HSE06 predicts that La4NiPt3Bi4 [#215] (remark: doubtful: it includes the strain energy of another functional's geometry) has a mixing enthalpy with respect to F-43m LaNiBi and F-43m LaPtBi of 12.86 meV per atom.